LDA gives the (110) face of zinc blende ZnO (slab thickness = 8.1 Å) an electron affinity of 5.06 eV. Experimentally, ZnO (P63mc) has an electron affinity of 4.2 eV (approximate). r2SCAN+D3(BJ) predicts that a 2D slab of lead(II) oxide (space group #31) (3 monolayers) (remark: doubtful: the k-points may have missed a band edge, or a crossing of bands) has an electron affinity of 2.49 eV. HSE06@PBE predicts that the (11-20) face of GaAl2P2As (space group #156) (slab thickness = 7.8 Å) has an electron affinity of 4.01 eV. LDA predicts that the (010) surface of monoclinic Cu2GeS3 (space group Cc) (11.3 Å film) has an electron affinity of 4.95 eV.